| crystal | space group | system | method | A_iso(¹³C) [MHz] | b(¹³C) (where A∥ = a + 2b) [MHz] | local spin population from Voronoi analysis [electrons] |
|---|---|---|---|---|---|---|
| C | No. 227 | S_C–Al_C, charge 0, spin 1/2, about Cs symmetry, nucleus: C with 4 C at 1.53 to 1.55 Å, 3.02 Å from the atom with the most spin, mean of 2 alike | PBEsol on HSE06 geometries | 16.7 | 0.59 | 0.005 |
| 4H-SiC | - | Cd_Si defect, 4H polytype, charge 0, spin 1, on the hexagonal site of Si, about Cs symmetry, nucleus: C with 4 Si at 1.88 to 1.89 Å, 2.89 Å from the atom with the most spin, mean of 2 alike | PBEsol on HSE06 geometries | 4.00 | 4.23 | 0.076 |